r²SCAN with HSE06 band edges gives the point defect Br_Se in RuMo2Se4 (P-1, triclinic) (most favourable growth environment for this defect, position 2i, (x, y, z) = (0.28, 0.79, 0.78)) a formation energy with Fermi level at valence band top (charge +1) of -0.03 eV and a formation energy with Fermi level at valence band top (charge 0) of 0.85 eV.